BEEF-vdW on rev-vdW-DF2 geometries run on bare rutile TiO2(110), ordered monolayer of the carboxylic acid C19H38O2 (R-COOH → RCOO* + H*, R = octadecyl, H* on a surface anion) (remark: not checked against measurements; sensitive to the slab's thickness; a small difference, which magnifies errors) finished: differential reaction energy per molecule from 2.61 to 3.49 molecules/nm² (negative = favorable) = -2.0 eV
r²SCAN-D4//ωB97X-D3(BJ) run on product-side complex on the gas-phase ligand-exchange pathway from MoF6 + Ga(CH3)3 to Mo(CH3)F5 + Ga(CH3)2F, spin singlet (remark: not checked against measurements) finished: enthalpy relative to the separated reactants at 298 K = -102.7 kJ mol⁻¹
HSE06 ΔSCF on r²SCAN+rVV10 geometries run on OH-terminated α-cristobalite SiO2(101) bearing 4.9 single Si–OH groups per square nanometer, O atom (in C8H21HfN2O2; bonded to C and Hf) of the adsorbed product of the step O-Hf(NEtMe)3* + glycol → O-Hf(NEtMe)2(OCH2CH2OH)* + HNEtMe (earlier: Hf(NEtMe)4 binds at O-H and loses NEtMe as HNEtMe), θ = 0.61 nm⁻² (remark: not checked against measurements; the product may have lower forms) finished: core-level O 1s binding-energy shift (relative to O bonded to H and C in gaseous glycol, a mean over 2 such atoms) = -1.98 eV
RPBE on rescaled r²SCAN geometries run on Re (P63/mmc), free-standing 0.77 nm diameter [10-10] nanowire, 15 atoms per repeat, 300 K, current along the wire (remark: not checked against measurements) finished: ballistic conductance G with a rigid -0.2 eV shift of the Fermi level = 4.21 G₀, ballistic conductance G with a rigid -0.1 eV shift of the Fermi level = 2.84 G₀, ballistic conductance G with a rigid +0.1 eV shift of the Fermi level = 4.88 G₀, ballistic conductance G with a rigid +0.2 eV shift of the Fermi level = 5.29 G₀
B3LYP-D4/C-PCM run on first intermediate in the aqueous cleavage of the Si-Si bond of Si(OH)3-Si(SiH3)(GeH3)2 (a cluster model of SiGe) by HF, 3 further explicit waters, etchant at 1 mol/L, associative path; at this point: adduct finished: Si(central)–Si(leaving) bond length = 2.358 Å, length of the new Si-F bond = 1.757 Å, angle of the new bond relative to the bond to the leaving group = 90 degrees
HSE06 hybrid DFT run on baddeleyite-type HfO2, Y-for-Hf substitution paired with a C-for-O substitution, charge 0, spin 1/2, on the O site with 3 Hf at a mean 2.08 Å, about C1 symmetry, nucleus: Y with 6 O at 2.16 to 2.35 Å and 1 C at 2.83 Å, part of the defect, 2.83 Å from the atom with the most spin finished: net spin within the atom's Voronoi cell = 0.002 electrons, local p-channel spin population (PAW-sphere projection) = -0.001 electrons, atomic d spin population ρd (PAW sphere) = 0.001 electrons, f-projected spin magnetization within the atom's PAW sphere = 0.001 electrons
DD-r²SCAN run on GaP, Ga-on-P antisite defect, μ_tot(q = -1) = 1 μB, μ_tot(q = -2) = 0 μB (remark: such values missed their lab check) finished: spectral width of the emission at T = 0 K (e⁻ capture, initial q = -1) = 0.20 eV, emission linewidth at 0 K for hole capture by the -2 charge state = 0.17 eV
HSE06//r²SCAN+rVV10 run on asymmetric-dimer Si0.5Ge0.5(100)-p(2×2) dosed from the pristine state to 6.5 adsorbed Cl per nm², reaction 1/2 Cl2(g) → Cl(surface), A = 1.23 nm² per surface cell (remark: r2SCAN+rVV10 missed its lab check on metals; one random arrangement of the alloy) finished: average ΔE of reaction over the coverage range from zero to the present coverage = -2.34 eV, mean energy change of the reaction on going from 4.9 nm⁻² to this coverage = -2.27 eV
r2SCAN meta-GGA run on amorphous In2O3, O atom (bonded to 3 In; 3.96 Å from the defect) at an O vacancy holding two H (charge 0; as two H on metals; the missing O was bonded to 4 In; nearest metals In at 2.1 Å, In at 2.2 Å, In at 2.4 Å, In at 2.9 Å and In at 3.9 Å) (remark: such values missed their lab check; a learned potential made the glass) finished: C_Q(¹⁷O) = 4.76 MHz, electric-field-gradient (EFG) asymmetry η = 0.46
HSE06-D3(BJ)//r²SCAN+rVV10 with a ωB97M-V cluster correction run on H-terminated Ge(110) (one H per surface Ge atom), etch step (*Ge)(*GeH)2Ge• + SF4(g) → (*Ge)(*GeH)2GeF + SF3(g) (the dangling bond taking F from SF4), 1.36 nm² slab model (remark: not checked against measurements) finished: reactant adsorption energy (negative if bound) = -0.15 eV
r²SCAN+rVV10 run on S2Sn (P-3m1), 1T polytype, pulled in tension in the [10-10] direction, other stresses relaxed (remark: on a k-mesh that may miss the band edges; past the first instability in r2SCAN+rVV10) finished: computed Eg at 15% strain in tension = 0.90 eV, computed Eg at 17.5% strain in tension = 0.94 eV, computed Eg at 18.8% strain in tension = 0.98 eV, computed Eg at 20% strain in tension = 1.07 eV
r²SCAN+rVV10 run on Al2O3 (amorphous, 7.2 surface OH per nm²), surface O atom (bonded to H and Al, and to Al of the adsorbate; 0.5 Å below the adsorbate-free surface's top heavy atom) beside the adsorbed product of the step O-H* + AlMe3 → O-AlMe2* + CH4, θ = 0.90 nm⁻² (remark: one small patch, and a learned potential made the glass; the surface is metastable, as it has a lower form; the product may have lower forms) finished: O–H bond length = 0.96 Å, O–Al bond length = 1.90 Å, substrate–adsorbate bond distance d(O–Al) = 1.81 Å